Computed values

the reaction WCl5(g) + SiH2Cl2(g) → W(SiHCl2)Cl4(g) + HCl(g) was studied in ωB97X-D3(BJ), where its length of the newly formed W–Si bond in the first product equals 2.49 angstrom, its Mayer bond order (MBO) of the newly formed W–Si bond in the first product equals 0.86, its Hirshfeld charge q(W) in the first product equals 0.36 e, its r_H–Cl (new bond in product 2) equals 1.28 angstrom and its H-Cl Mayer BO (bond formed, product 2) equals 0.99.